Simulation summary

A neutral Cu vacancy in Y2AuCuSi2 in P-6m2 (24-atom cell) was studied in sX-LDA, where its near-Fermi-level density of states (DOS, window half-width ≈ 0.4 eV) equals 0.323 states/eV per atom. Br at the Te position in cubic La₃Te₄ in I-43d (1/16 substitution) was studied in r2SCAN+SOC, where its near-Fermi-level density of states (DOS, window half-width ≈ 0.4 eV) equals 0.729 states/eV per atom. cubic Zr₃InB in Pm-3m was studied in OFR2, where its near-Fermi-level density of states (DOS, window half-width ≈ 0.4 eV) equals 0.565 states/eV per atom. A neutral In-on-Au antisite in AuAg8In3 in P3m1 (48-atom cell) was studied in HSE06 (remark: doubtful), where its near-Fermi-level density of states (DOS, window half-width ≈ 0.4 eV) equals 0.209 states/eV per atom. Zn at the In position (next to 2 In and 10 Ir) in orthorhombic Ir₅In₃ in Cmmm (x_Zn = 16.7%) was studied in OFR2, where its near-Fermi-level density of states (DOS, window half-width ≈ 0.4 eV) equals 0.943 states/eV per atom. hexagonal WAl₅ in P6₃22 was studied in AM05, where its near-Fermi-level density of states (DOS, window half-width ≈ 0.4 eV) equals 0.188 states/eV per atom. Within LDA, KLi6IrO6 in R-3m is found to have a near-Fermi-level density of states (DOS, window half-width ≈ 0.4 eV) of 0.335 states/eV per atom, an electron spin polarization in an energy window around EF of -56.93 % and a maximum spin magnetic moment on a single atom of 1.077 Bohr magnetons. Within TM, a neutral Ba vacancy in Ba2SnBiO6 in Fm-3m (40-atom cell) (remark: doubtful) is found to have a near-Fermi-level density of states (DOS, window half-width ≈ 0.4 eV) of 0.083 states/eV per atom.